DFT results

rev-vdW-DF2 predicts that CHCC on Ru(10-11) has a nearest surface Ru distance from adsorbate C of 2.02 Å, a longest C–C bond in the adsorbed species of 1.39 Å and a d(C–H) in the adsorbate of 1.10 Å.